First-principles data

[mBJ] cubic MgCr2Se4 (space group Fd-3m, No. 227): net magnetization = 0.86 Bohr magnetons per atom
[DFT (PBEsol)] RuNiCu3 (space group I4mm), (110) surface, 7.1 Å film: net magnetization = 0.22 Bohr magnetons per atom
[DFT (PBEsol)] (001)-oriented cubic Ni surface (space group Fm-3m, No. 225), 8.7 Å slab (remark: doubtful): net magnetization = 0.67 Bohr magnetons per atom
[DFT (PBEsol)] (100)-oriented monoclinic MgCo3O4 surface (space group C2/m, No. 12), 9.5 Å slab (remark: not the ground state): net magnetization = 1.12 Bohr magnetons per atom
[DFT (PBEsol)] (010)-oriented orthorhombic CoFe surface (space group Cmmm, No. 65), 4.0 Å slab: net magnetization = 2.27 Bohr magnetons per atom
[DFT (PBE)] (110)-oriented tetragonal CoPdNi surface (space group I4mm, No. 107), 5.5 Å slab: net magnetization = 0.99 Bohr magnetons per atom
[DFT-LDA] (110)-oriented Heusler Co2MnSi surface (space group Fm-3m, No. 225), 7.8 Å slab: net magnetization = 1.02 Bohr magnetons per atom
[DFT (PBEsol)] (11-20)-oriented trigonal FeCoNi surface (space group P3m1, No. 156), 3.7 Å slab: net magnetization = 1.77 Bohr magnetons per atom
[PBEsol+U] VO2, film, in (100) orientation,, thickness ≈ 9 Å, Se substituted for the outermost O: net magnetization = 0.42 Bohr magnetons per atom
[DFT-LDA] tetragonal TiNbO4 (space group I-4m2, No. 119): net magnetization = 0.06 Bohr magnetons per atom
[WC] α-Fe: net magnetization = 2.10 Bohr magnetons per atom [lab value: saturation moment per atom = 2.2 μB (bcc, 0 K)]
[DFT (PBEsol)] (110)-oriented tetragonal IrMn surface (space group P4/mmm, No. 123), 9.2 Å slab (remark: doubtful): net magnetization = 1.06 Bohr magnetons per atom
[r2SCAN meta-GGA] (001)-oriented monoclinic CoCu surface (space group P2/m, No. 10), 18.2 Å slab: net magnetization = 0.89 Bohr magnetons per atom
[r2SCAN meta-GGA] monoclinic ZrVSe2Te2 (space group Pm, No. 6), nanosheet, 1-layer: net magnetization = 0.26 Bohr magnetons per atom
[r2SCAN meta-GGA] ZnMn2Se4 (space group Fd-3m): net magnetization = 1.14 Bohr magnetons per atom
[DFT (PBE)] monoclinic Y2TiNiO6 (space group P2_1/c, No. 14): net magnetization = 0.20 Bohr magnetons per atom